First-principles data

* Cu2MgSnSTe3 in Cm: GGA-PBEsol volume 27 Å³ per atom
* rhombohedral Cd4ZnSeTe4 in R3m, No. 160: Stillinger-Weber (force field) volume 31 Å³ per atom
* monoclinic SbTeSe3 in P21/m, No. 11, under an applied pressure of 1.5 GPa: GGA-PBEsol (remark: doubtful: the cell's symmetry or starting geometry may have kept it from a lower structure) volume 27 Å³ per atom
* Pt5SnSb in P4/mmm: GGA-PBEsol volume 17 Å³ per atom
* orthorhombic HfCr2N in Cmmm, No. 65: BLYP volume 13 Å³ per atom
* Ta7Co in Pm-3: GGA-PBEsol volume 17 Å³ per atom
* tetragonal AgCuCdSiTe4 in I-4, No. 82, +0.8% (001) biaxial strain: GGA-PBEsol volume 29 Å³ per atom
* rhombohedral Na2TaBiSe6 in R-3, No. 148: GGA-PBEsol volume 26 Å³ per atom